Formula  System  Method  Remark  Tungsten 4f7/2 electron binding energy below the Fermi level after calibration against a single experimental peak [eV]  W 4f7/2 core-level shift with respect to the substrate line [eV]
bare W(110) surface  surface W atom (bonded to 10 W, and to S of the adsorbate; 0.1 Å above the adsorbate-free surface's top heavy atom; one of 2 alike) beside the adsorbed product of the step EtSH → SEt* + H* (EtSH dissociates at a bond to H), coverage = 0.88/nm2  PBEsol ΔSCF on r2SCAN+rVV10 geometries  its lab check passed, but had no case like this; the product may have lower forms  31.19  -0.20